Relaxed structures from a DFT study of a Si vacancy near the interface of Si3N4 on Si(111)

They can include metastable forms and reference structures, such as a clean host or a free molecule. Learned potentials proposed many of the starting structures, and made any amorphous part.

A periodic cell (H50N166Si343), relaxed in HSE06:
559
Lattice="11.5491 13.3358 0 -11.5491 13.3358 0 -0.9832 0.6514 26.3475" pbc="T T T"
Si -4.122 19.837 0.439
Si 1.617 3.391 0.492
Si -4.102 6.5 0.454
Si -0.393 6.681 0.457
Si 3.614 6.923 0.531
Si 1.61 16.731 0.486
Si -0.414 20.019 0.461
Si 1.784 10.182 0.642
Si 3.609 20.263 0.578
Si -5.855 10.207 0.722
Si 5.686 10.204 0.702
Si -0.322 13.657 0.722
Si 11.236 13.655 0.738
Si -6.268 16.935 0.692
Si 5.288 16.939 0.703
Si 1.779 23.521 0.661
Si -8.051 13.527 0.775
Si 3.493 13.531 0.771
Si -2.221 10.241 0.922
Si -2.228 23.579 0.928
Si -2.192 3.386 0.998
Si -2.207 16.724 0.995
Si 7.494 13.524 1.149
Si 1.653 5.689 1.182
Si -4.058 13.528 1.15
Si 1.639 19.029 1.187
Si -0.227 8.999 1.253
Si -0.235 22.338 1.261
Si -4.063 8.854 1.395
Si 7.478 8.855 1.382
Si 3.687 9.099 1.435
Si -7.863 9.114 1.47
Si -9.963 12.403 1.507
Si 1.577 12.401 1.482
Si 5.471 12.408 1.537
Si -6.108 19.1 1.513
Si 5.452 19.104 1.525
Si -2.205 5.665 1.595
Si -6.077 12.409 1.558
Si -8.057 15.726 1.574
Si 3.489 15.731 1.565
Si -4.288 15.82 1.614
Si 7.273 15.819 1.608
Si -2.228 19.003 1.59
Si -0.211 2.418 1.727
Si -0.222 15.756 1.711
Si -2.111 12.43 1.795
Si 9.441 12.431 1.803
Si 1.676 5.708 3.672
Si -0.224 9.034 3.709
Si 1.669 19.048 3.671
Si -0.22 22.372 3.719
Si -4.095 9 3.799
Si 7.452 9.001 3.784
Si -7.91 9.096 3.844
Si 3.638 9.071 3.799
Si -2.182 5.73 3.94
Si -9.908 12.425 3.885
Si -6.062 12.436 3.903
Si 1.631 12.415 3.855
Si 5.49 12.429 3.879
Si -7.989 15.746 3.922
Si 3.559 15.746 3.911
Si 7.396 15.778 3.947
Si -6.04 19.102 3.884
Si -2.206 19.067 3.935
Si 5.518 19.106 3.891
Si -0.231 2.403 4.041
Si -0.245 15.741 4.022
Si -4.168 15.776 3.956
Si -2.123 12.413 4.077
Si 9.435 12.414 4.083
Si 1.694 7.928 4.526
Si 1.698 21.266 4.542
Si 3.571 4.64 4.646
Si -2.143 7.97 4.625
Si -4.124 11.271 4.607
Si 3.575 11.292 4.598
Si 7.43 11.27 4.592
Si 3.571 17.978 4.633
Si -2.146 21.308 4.617
Si -0.215 4.648 4.681
Si -6.021 7.979 4.685
Si 5.527 7.978 4.665
Si -0.216 11.231 4.679
Si -7.97 11.322 4.673
Si -6.067 14.648 4.737
Si 1.672 14.614 4.739
Si 5.492 14.645 4.704
Si -4.141 17.981 4.734
Si -0.234 17.989 4.655
Si 7.429 17.985 4.721
Si -0.207 24.57 4.694
Si -9.865 14.62 4.779
Si -2.218 14.664 4.75
Si 9.342 14.664 4.756
Si 1.688 7.946 6.917
Si 3.589 11.307 6.943
Si 1.696 21.277 6.936
Si 3.586 4.632 7.04
Si -6.033 7.988 7.04
Si -2.167 7.97 6.991
Si 5.514 7.992 7.015
Si -4.14 11.311 6.984
Si -0.24 11.302 7.018
Si 7.418 11.31 6.966
Si -7.956 11.365 7.04
Si -0.262 17.975 7.023
Si 3.589 17.964 7.021
Si -2.168 21.309 6.981
Si -0.225 24.644 7.035
Si -4.097 4.645 7.068
Si -0.235 4.635 7.059
Si 1.674 14.636 7.085
Si -9.86 14.656 7.136
Si -6.047 14.666 7.097
Si -2.218 14.65 7.1
Si 5.515 14.652 7.055
Si 9.347 14.651 7.105
Si -4.128 17.978 7.088
Si -2.199 10.207 7.716
Si 1.686 10.18 7.706
Si -2.19 23.546 7.708
Si 1.697 23.514 7.729
Si -4.107 6.872 7.803
Si -0.227 6.863 7.77
Si 3.599 6.854 7.781
Si -6.052 10.221 7.817
Si 5.501 10.223 7.784
Si -0.267 13.544 7.839
Si 3.61 13.502 7.791
Si 1.652 16.875 7.849
Si -4.115 20.216 7.783
Si -0.235 20.195 7.764
Si 3.606 20.172 7.805
Si -2.176 3.528 7.887
Si 1.679 3.548 7.93
Si -4.147 13.523 7.882
Si 7.414 13.52 7.865
Si -11.802 13.552 7.864
Si -6.042 16.879 7.925
Si -2.197 16.866 7.875
Si 5.536 16.876 7.861
Si -7.936 13.579 7.955
Si -2.209 10.222 10.039
Si 1.68 10.227 10.026
Si -2.188 23.563 10.029
Si 1.699 23.554 10.047
Si 3.604 6.843 10.139
Si -0.228 6.871 10.118
Si 5.495 10.237 10.146
Si 3.627 13.502 10.124
Si -4.131 20.225 10.128
Si -0.238 20.19 10.114
Si -4.125 6.862 10.153
Si -6.063 10.23 10.177
Si -11.791 13.601 10.238
Si -0.265 13.587 10.21
Si 1.64 16.883 10.227
Si 5.573 16.875 10.248
Si 3.624 20.147 10.174
Si -2.18 3.507 10.269
Si 1.673 3.596 10.334
Si -4.162 13.522 10.277
Si 7.408 13.519 10.259
Si -7.924 13.663 10.35
Si -2.217 16.844 10.255
Si -6.012 16.905 10.336
Si -0.258 9.127 10.713
Si -0.25 22.453 10.72
Si -7.99 9.049 10.846
Si -4.107 9.102 10.849
Si 3.555 9.079 10.809
Si 3.611 15.73 10.832
Si -4.099 22.456 10.817
Si -2.174 5.774 10.883
Si -9.842 12.436 10.887
Si -2.185 12.407 10.891
Si 1.688 12.438 10.869
Si 9.385 12.41 10.89
Si -2.212 19.112 10.87
Si 1.677 19.118 11.011
Si 1.688 5.842 11.063
Si -6.087 12.404 11.141
Si 5.475 12.406 11.103
Si -0.286 15.81 11.124
Si -6.021 19.146 11.081
Si 5.555 19.088 11.107
Si -0.251 2.483 11.18
Si -4.118 15.719 11.191
Si 7.457 15.717 11.168
Si -7.941 15.94 11.279
Si -0.282 9.116 12.998
Si -0.297 22.425 13.007
Si 3.44 9.14 13.117
Si 3.605 15.718 13.13
Si -4.153 22.462 13.128
Si -2.083 5.807 13.2
Si -4.143 9.08 13.166
Si -9.876 12.431 13.205
Si -2.182 12.365 13.213
Si 9.388 12.37 13.212
Si 1.652 12.504 13.205
Si -2.297 19.163 13.188
Si 3.466 22.372 13.159
Si 2.022 5.869 13.429
Si 1.734 19.144 13.4
Si 5.398 12.364 13.538
Si 5.62 19.084 13.549
Si -6.127 19.191 13.488
Si -0.252 2.58 13.626
Si -6.155 12.295 13.555
Si 7.485 15.659 13.642
Si -0.316 15.925 13.562
Si -4.114 15.625 13.666
Si -7.959 15.97 13.779
Si -2.162 8.045 13.874
Si -0.201 11.286 13.886
Si -2.214 21.399 13.877
Si -0.205 24.594 13.905
Si -6.112 8.095 14.004
Si 5.391 8.184 13.952
Si -4.095 11.246 14.029
Si 7.443 11.287 14.007
Si 1.663 14.745 14.032
Si 1.536 8.093 14.058
Si -9.876 14.629 14.113
Si 3.645 17.838 14.093
Si 1.506 21.396 14.075
Si -0.077 5.061 14.221
Si -8.166 11.105 14.187
Si 3.377 11.194 14.162
Si -0.324 18.377 14.191
Si -3.85 4.663 14.33
Si -2.02 14.413 14.319
Si 9.548 14.419 14.316
Si 5.328 14.588 14.336
Si -4.051 17.979 14.338
Si -6.229 14.486 14.411
N -8.048 16.737 15.409
H -3.904 11.054 15.497
H 7.619 11.076 15.475
N -1.855 8.206 15.593
N -6.165 8.694 15.627
N 5.406 8.803 15.563
N 0.154 11.242 15.62
N -1.897 21.571 15.593
N 0.143 24.551 15.644
N 1.965 14.811 15.737
N 3.547 17.233 15.695
N -0.481 5.871 15.824
N 1.047 8.456 15.781
N -8.554 10.432 15.827
N 2.998 10.502 15.794
N -9.602 14.435 15.81
H -4.4 15.32 15.805
H 7.116 15.464 15.797
N -0.605 19.206 15.802
N 1.011 21.754 15.795
N -1.701 13.578 15.869
N 9.838 13.57 15.865
N -3.412 4.796 16.028
H -2.169 9.093 15.973
N -3.517 18.114 16.003
H -2.19 22.468 15.965
H 6.195 8.499 16.125
N -6.728 14.339 16.148
N 4.793 14.592 16.065
H -5.406 8.357 16.213
Si -0.399 7.621 16.307
Si 1.334 10.128 16.308
Si -8.225 15.246 16.348
Si 3.355 15.595 16.308
Si -0.455 20.946 16.307
Si 1.321 23.424 16.33
H 1.539 14.142 16.38
H -10.101 13.835 16.465
Si -1.783 5 16.628
Si -7.248 9.555 16.642
Si 4.305 9.621 16.588
H -0.35 16.526 16.65
Si -1.894 18.338 16.617
H -0.264 3.162 16.69
Si -0.572 12.4 16.668
Si -0.609 25.707 16.679
N -4.35 15.48 16.809
N 7.184 15.57 16.807
N -1.326 16.721 16.828
N -1.238 3.378 16.856
Si -7.605 17.517 16.999
Si -2.77 13.344 17.217
Si 8.751 13.36 17.2
Si -4.487 17.189 17.196
N -4.467 12.954 17.316
N 7.032 13.013 17.277
Si 7.14 17.27 17.25
Si 4.059 17.734 17.284
N -6.011 17.777 17.277
H 3.257 7.642 17.403
Si -5.566 14.398 17.419
Si 5.95 14.494 17.378
H 1.973 5.434 17.495
H -3.352 7.861 17.533
N 5.667 17.944 17.491
H 3.245 20.938 17.533
H -3.379 21.238 17.53
H -8.043 12.366 17.576
H 3.52 12.437 17.585
N 3.675 8.512 17.715
N -6.325 10.543 17.702
N 5.219 10.584 17.671
N -1.855 11.898 17.68
N 0.662 13.065 17.732
H 2.032 18.76 17.675
N -1.917 25.225 17.66
N 2.925 5.385 17.84
N -10.957 12.998 17.804
N -8.331 16.083 17.821
N 3.672 21.819 17.806
N 3.283 16.218 17.892
N -0.694 8.157 18.033
N 0.998 10.409 18.011
Si 6.612 11.507 18.045
N 2.968 18.866 18.047
N -0.723 21.471 18.046
N 0.993 23.698 18.032
N -1.938 5.803 18.146
Si -4.926 11.466 18.069
N -2.036 19.141 18.134
H 0.309 13.889 18.211
Si -1.89 2.702 18.282
H -11.301 13.826 18.279
Si -1.946 16.043 18.266
Si -2.254 7.425 18.388
N -2.153 14.365 18.448
N 9.387 14.364 18.435
Si -2.297 20.77 18.386
N -3.679 10.338 18.545
N 7.839 10.35 18.53
N -8.339 12.122 18.515
N 3.223 12.158 18.513
N -3.354 3.607 18.635
N -3.431 16.931 18.61
Si -10.003 11.892 18.735
Si 1.558 11.938 18.709
H -1.428 5.375 18.909
H -1.56 18.688 18.905
Si 0.097 9.337 19.024
N -6.409 14.738 19.024
N 5.139 14.761 19.018
Si 0.079 22.646 19.047
Si -2.292 11.206 19.147
H 0.096 16.901 19.122
Si -2.317 24.534 19.14
H 0.168 3.478 19.16
Si 4.434 8.368 19.229
Si -7.099 11.133 19.193
Si 4.452 11.147 19.17
Si -7.1 8.367 19.315
N -5.427 21.438 19.347
N -0.588 2.864 19.43
N -5.407 8.101 19.386
Si -7.789 15.861 19.4
N -0.633 16.258 19.4
N -5.664 12.04 19.502
N 5.886 12.052 19.495
H -4.218 14.399 19.545
H 7.333 14.409 19.547
Si 3.776 15.888 19.455
Si 3.073 5.523 19.569
Si -4.183 9.231 19.69
Si -4.214 22.575 19.671
Si 3.095 18.901 19.758
Si 8.691 13.99 19.943
H -9.89 15.011 19.918
H 1.642 15.093 19.925
N 3.677 7.079 19.999
N -3.055 7.758 19.991
N -1.189 10.145 20.005
Si -2.859 13.992 19.95
N -3.09 21.098 19.985
N -1.212 23.474 20.005
Si -3.789 17.502 20.149
Si -3.742 4.16 20.171
N 4.121 9.782 20.225
Si -5.975 13.558 20.187
Si 5.584 13.573 20.174
N -7.49 17.475 20.173
N -4.98 18.737 20.237
N 3.72 20.448 20.167
N -4.923 5.399 20.294
N 1.194 8.973 20.327
N -7.425 9.793 20.284
N -2.947 12.316 20.325
N 8.588 12.314 20.312
N 4.083 17.487 20.277
N 1.527 6.056 20.445
N 1.512 11.948 20.443
Si -4.737 20.332 20.446
N 1.175 22.309 20.367
Si -4.702 6.997 20.478
N -10.033 11.93 20.464
N -9.092 15.29 20.479
N 2.451 15.315 20.498
N 1.539 19.427 20.54
Si 2.211 7.635 20.756
H -2.449 7.86 20.811
Si 2.211 21.007 20.84
H -2.485 21.198 20.805
N -2.251 4.499 20.932
N -2.3 17.857 20.918
Si -1.165 3.132 21
Si -1.196 16.502 20.978
N -2.388 15.158 21.149
N -4.332 9.916 21.223
N 7.202 9.915 21.208
N 9.18 15.131 21.157
N -4.801 16.568 21.212
N 6.788 16.557 21.227
Si -6.078 17.736 21.177
Si 5.526 17.735 21.226
N -7.172 12.921 21.286
N 4.372 12.955 21.27
Si 1.371 10.455 21.351
Si 1.361 23.79 21.39
Si -8.777 12.48 21.637
Si 2.772 12.487 21.621
N -4.981 13.982 21.572
N 6.577 13.977 21.571
Si -3.792 11.526 21.72
Si 7.731 11.531 21.705
N 0.341 3.882 21.77
Si 0.682 5.541 21.841
Si -1.322 10.078 21.78
N 0.298 17.25 21.767
Si -1.345 23.424 21.784
Si 0.647 18.903 21.893
Si 3.775 9.609 21.992
Si -3.951 15.301 21.963
Si 7.623 15.283 21.974
N -5.004 7.338 22.149
Si -7.779 9.627 22.05
N -5.028 20.667 22.12
Si -9.463 15.28 22.195
Si 2.094 15.278 22.21
N 2.758 8.2 22.306
N 2.753 10.897 22.313
N -8.812 10.907 22.361
N 2.722 21.577 22.391
Si -2.098 5.02 22.518
N -0.812 6.18 22.504
Si -4.937 8.96 22.55
N 0.165 10.407 22.507
Si -2.132 18.366 22.51
N -0.857 19.541 22.507
Si -4.945 22.288 22.533
N 0.137 23.756 22.525
N -2.41 11.141 22.603
Si -6.048 13.122 22.582
Si 5.492 13.13 22.573
N -2.438 24.491 22.597
N -1.922 8.671 22.746
N -9.119 13.663 22.77
N 2.434 13.658 22.776
N -6.38 18.308 22.836
N -1.951 22.024 22.754
N 5.214 18.304 22.874
H 2.644 5.482 23.005
N 5.077 9.525 23.038
N -4.998 11.878 23.011
N 6.521 11.87 22.993
N -6.459 9.538 23.072
H 2.57 18.79 23.127
N 1.719 5.856 23.21
N -10.929 15.253 23.194
N 0.62 15.267 23.184
N -8.207 16.014 23.236
N -3.466 5.501 23.32
N 3.352 16.015 23.25
N -3.503 18.832 23.313
N 1.656 19.206 23.287
N -1.58 3.602 23.403
Si -5.066 6.096 23.392
N -1.605 16.952 23.402
Si -5.103 19.427 23.367
Si 0.118 3.523 23.482
Si 0.093 16.863 23.476
Si -1.04 7.45 23.633
Si -1.082 20.802 23.648
Si 1.997 7.512 23.72
N -3.741 15.245 23.66
N 7.825 15.235 23.672
Si -2.627 9.891 23.784
Si 1.954 20.864 23.783
Si -2.657 23.247 23.786
N -6.578 13.898 24.018
N 4.975 13.898 24.018
Si -8.245 14.405 24.025
Si 3.309 14.403 24.033
Si -7.158 17.18 23.988
Si 4.412 17.177 24.005
N 0.456 8.18 24.102
N -4.247 9.516 24.079
Si -5.586 10.641 24.076
Si 5.931 10.632 24.051
N 0.408 21.531 24.138
N -4.273 22.851 24.069
Si 0.208 9.914 24.164
Si 0.173 23.267 24.183
Si -2.406 2.665 24.59
Si -5.19 14.866 24.558
Si 6.372 14.855 24.564
Si -2.428 16.008 24.583
H 3.923 7.91 24.935
N -1.36 10.124 24.902
Si -10.945 15.053 24.902
Si 0.598 15.06 24.895
N -5.948 16.323 24.868
N 5.613 16.309 24.888
N -1.396 23.487 24.91
Si -3.167 5.694 25.001
H -9.544 11.183 24.961
H 2.038 11.159 24.96
Si -3.207 19.031 24.994
H 3.879 21.309 24.965
N -1.837 6.861 25.122
N 2.969 7.63 25.133
N -4.829 19.778 25.136
N -1.879 20.202 25.128
N 0.646 3.494 25.159
N -4.789 6.441 25.155
H -6.583 12.243 25.219
H 4.953 12.237 25.2
N 0.631 16.834 25.153
H -5.267 16.998 25.21
H 6.295 16.984 25.227
N 2.945 20.978 25.18
N 1.138 10.81 25.257
H -1.398 11.049 25.308
N -1.192 14.815 25.345
H -8.205 18.877 25.307
H 3.392 18.903 25.315
N 1.115 24.154 25.273
H -1.434 24.413 25.314
N -1.178 1.474 25.36
N -6.465 11.243 25.387
N 5.055 11.235 25.363
N -9.374 14.332 25.387
N 2.168 14.337 25.383
N -7.675 18.018 25.379
N 3.894 18.027 25.389
N -2.987 4.031 25.599
H -3.878 13.34 25.61
H 7.683 13.323 25.618
N -3.017 17.371 25.594
H -3.386 11.274 25.829
H 8.146 11.282 25.838
N -4.471 14.117 25.867
N 7.085 14.098 25.869
